DFT results

At the ωB97X-D3(BJ) level, the gas-phase allyl/chloride exchange between (C5H5)Ni(C3H5) and SiCl(CH3)3, forming (C5H5)NiCl and Si(CH2CHCH2)(CH3)3 shows a Ni-C distance (reacting bond in the first reactant) of 1.94 Å, a Ni-C Mayer bond order (reacting bond in the first reactant) of 1.96, a Hirshfeld charge on the Ni in the first reactant of 0.10 e, a Si-Cl distance (reacting bond in the second reactant) of 2.08 Å, a Si-Cl Mayer bond order (reacting bond in the second reactant) of 1.09 and a Hirshfeld charge on the Si in the second reactant of 0.39 e.
At the ωB97X-D3(BJ) level, the transition state of the gas-phase silylation Ni(CH2CHCH2)Cp + Si2Cl6 → Ni(SiCl3)Cp + SiCl3CH2CHCH2 (step 2 of 2 on the singlet surface) shows a Ni-C distance (bond that the reaction breaks) of 2.12 Å, a Ni-C Mayer bond order (bond that the reaction breaks) of 0.41, a Si-Si distance (bond that the reaction breaks) of 3.46 Å, a Si-Si Mayer bond order (bond that the reaction breaks) of 0.05, a Ni-Si distance (bond that the reaction forms) of 2.21 Å and a Ni-Si Mayer bond order (bond that the reaction forms) of 0.85.